Calculated properties

Mg2SnSiN4 in I-42m, at 4.5 GPa
functional: HSE06
calculated smallest direct gap: 3.453 eV
harmonic mean of the directional hole effective masses: 1.309 m_e

LiSeO<sub>2</sub>F in P2<sub>1</sub>/m, #11
functional: HSE06+BSE
lowest direct exciton binding energy: 2.755 eV
energy of the lowest optically active exciton: 2.323 eV

Sc<sub>4</sub>CaSrO<sub>8</sub> in Amm2, #38
functional: SevenNet-l3i5 (machine-learned potential)
volume per atom: 12.5 Å3/atom

CH<sub>4</sub> in I-43m, #217
functional: RPA@r²SCAN
formation energy from the elements: -0.23 eV/atom

ZrBaF<sub>6</sub> in Fm-3m, #225
functional: HSE06
unit cell dimension a: 9.214 Å
ρ<sub>calc</sub>: 2.909 g/cm3
nearest-neighbor distance averaged over all atoms: 2.086 Å
shortest Ba nearest-neighbour distance: 2.593 Å
maximum first-shell Ba–neighbour separation r<sub>max</sub>: 2.593 Å

V<sub>5</sub>Se<sub>4</sub> in I4/m, #87, lattice parameters set to Ta<sub>5</sub>Se<sub>4</sub> values
functional: HSE06
calculated bandgap energy: 0.00 eV

Al3BP3Sb in Amm2
functional: r2SCAN
volume per atom: 20.0 Å3/atom

murdochite-type PbCu<sub>6</sub>O<sub>8</sub>, pressure: 6 GPa
functional: r2SCAN
N(E) within ~0.4 eV of E<sub>F</sub>: 0.409 states/eV per atom

zinc-blende ZnSe in F-43m, started as zinc blende
functional: PBEsol
formation energy from the elements: -0.67 eV/atom
measured: formation enthalpy = -163 kJ/mol (298 K)

SiGeS<sub>4</sub> in C2, #5
functional: HSE06
calculated bandgap energy: 4.00 eV

C10Br8 in P21/c
functional: r²SCAN+D3(BJ)
CBM effective mass: 1.66 m_e

Mg<sub>2</sub>Ca<sub>2</sub>SiGe in Cm, #8
functional: HSE06
volume per atom: 23.0 Å3/atom